Formula, Theory, Calculated band-gap energy [eV]
βII-lithium manganese silicate, r2SCAN meta-GGA, 3.34